SnSi2Ge3 (I-4m2), +1.5% biaxial strain in the (001) plane by PET-OMat-S (machine-learned potential) (remark: without LO-TO splitting) → highest zone-center phonon frequency 361 cm-1